B4P3Sb [Amm2, no. 38], neutral Sb interstitial, cell size N_atoms = 64 by r2SCAN meta-GGA (remark: doubtful: a label or description may not fit the structure that was computed) -> largest atomic shift in the host crystal 2.644 Å
Sr2NbO4 [I4/mmm, no. 139], neutral missing O atom (next to 1 Nb), cell size N_atoms = 35 by r2SCAN meta-GGA -> largest atomic shift in the host crystal 0.171 Å
TlGeVCl6 [P312], neutral V interstitial, 27-atom cell by r2SCAN meta-GGA -> largest atomic shift in the host crystal 3.941 Å
AuAg12Sn6 [R-3], neutral Ag interstitial, 38-atom cell by r2SCAN meta-GGA -> largest atomic shift in the host crystal 0.553 Å
ordered In2.5Ga0.5S4 [I-4, no. 82], neutral H in an interstitial position, cell size N_atoms = 28 by r2SCAN meta-GGA -> largest atomic shift in the host crystal 0.722 Å
SrHf2N3 [Immm, no. 71], neutral Hf interstitial, cell size N_atoms = 30 by r2SCAN meta-GGA -> largest atomic shift in the host crystal 0.477 Å
Si7C4Ge3 [P1], neutral Li interstitial, 28-atom cell by r2SCAN meta-GGA -> largest atomic shift in the host crystal 0.168 Å
ordered Hg0.8Zn0.2Se0.2Te0.8 [I-4, no. 82], neutral Te interstitial, cell size N_atoms = 30 by r2SCAN meta-GGA -> largest atomic shift in the host crystal 1.670 Å
Zr2FePtSb2 [I-42d], neutral Fe interstitial, 24-atom cell by r2SCAN meta-GGA (remark: doubtful) -> largest atomic shift in the host crystal 0.074 Å
YIr4Ge6 [I-42m], neutral H interstitial, 33-atom cell by r2SCAN meta-GGA -> largest atomic shift in the host crystal 0.271 Å
TiTa5Pt2 [P-4m2, no. 115], neutral missing Ta atom (next to 2 Ti), cell size N_atoms = 32 by r2SCAN meta-GGA -> largest atomic shift in the host crystal 0.161 Å
Co3Se4O10Cl2 [C2/m, no. 12], neutral missing O atom (site 2 of 3), cell size N_atoms = 38 by r2SCAN meta-GGA -> largest atomic shift in the host crystal 0.466 Å
BaLaAuTe3 [P2_1/m, no. 11], neutral Au on the Te site (next to 1 Au), cell size N_atoms = 24 by DFT (PBEsol) -> largest atomic shift in the host crystal 0.760 Å
Mo2STe3 [P3m1], neutral O interstitial, 36-atom cell by r2SCAN+rVV10 -> largest atomic shift in the host crystal 0.068 Å
Ti6CuAl [P-6m2], neutral Ti interstitial, 24-atom cell by r2SCAN meta-GGA -> largest atomic shift in the host crystal 0.746 Å
Sn5Si2Ge7 [R3m, no. 160], neutral H in an interstitial position, cell size N_atoms = 42 by r2SCAN meta-GGA -> largest atomic shift in the host crystal 1.820 Å
Mg2VI6 [P-31m, no. 162], neutral F in an interstitial position, cell size N_atoms = 27 by r2SCAN+D3(BJ) -> largest atomic shift in the host crystal 1.552 Å
K3BiAs6Se12 [P-3, no. 147], neutral Se interstitial, cell size N_atoms = 44 by r2SCAN meta-GGA -> largest atomic shift in the host crystal 1.206 Å
Ge2STe [R3m], neutral Ge interstitial, 28-atom cell by DFT (PBEsol) -> largest atomic shift in the host crystal 0.863 Å
Sc4As3S [Cmmm, no. 65], neutral As interstitial, cell size N_atoms = 32 by r2SCAN meta-GGA -> largest atomic shift in the host crystal 2.605 Å
BaMnS2O8 [R-3, no. 148], neutral Cu in an interstitial position, cell size N_atoms = 36 by HSE06 hybrid DFT -> largest atomic shift in the host crystal 0.548 Å
YCoBN [P4/nmm], neutral Y interstitial, 32-atom cell by r2SCAN meta-GGA -> largest atomic shift in the host crystal 0.443 Å
La8PtAs3Te4 [R-3m, no. 166], neutral Te interstitial, cell size N_atoms = 32 by r2SCAN meta-GGA -> largest atomic shift in the host crystal 2.769 Å
D019 titanium trialuminide, neutral He in an interstitial position, cell size N_atoms = 48 by r2SCAN meta-GGA -> largest atomic shift in the host crystal 0.652 Å
SnSi6 [C2/m, no. 12], neutral Li in an interstitial position, cell size N_atoms = 42 by r2SCAN meta-GGA -> largest atomic shift in the host crystal 0.079 Å
La13Zn2 [P-1], neutral La interstitial, 30-atom cell by r2SCAN meta-GGA -> largest atomic shift in the host crystal 0.559 Å
EuGaGe [P63/mmc], neutral Eu interstitial, 36-atom cell by DFT (PBEsol) -> largest atomic shift in the host crystal 0.697 Å
Zr3RuZn2 [P-3m1], neutral B interstitial, 36-atom cell by r2SCAN meta-GGA -> largest atomic shift in the host crystal 0.481 Å
Y4RuIr2 [R-3m, no. 166], neutral H in an interstitial position, cell size N_atoms = 28 by r2SCAN meta-GGA -> largest atomic shift in the host crystal 0.073 Å
Zr3Co2Cu3 [P31m, no. 157], neutral C in an interstitial position, cell size N_atoms = 24 by r2SCAN meta-GGA -> largest atomic shift in the host crystal 0.118 Å
ZrTi3Fe4 [P4/mmm], neutral Zr-on-Fe antisite, 32-atom cell by r2SCAN meta-GGA -> largest atomic shift in the host crystal 0.110 Å
Mg2Cd3HgTe6 [P-4m2, no. 115], neutral Mg interstitial, cell size N_atoms = 24 by r2SCAN meta-GGA -> largest atomic shift in the host crystal 2.690 Å